Compound, Symmetry, Case, Method, Result
W2Pd2AgAu, "Imma, no. 74", 12 GPa, DFT (PBEsol), average DOS within approximately ±0.4 eV of the Fermi level 0.435 states/eV per atom
MnCu5As, P4/mmm, at 5 GPa, SCAN+rVV10, average DOS within approximately ±0.2 eV of the Fermi level 0.426 states/eV per atom; spin polarisation of the electronic states near the Fermi level -16.26 %; maximum local spin moment 4.047 μ_B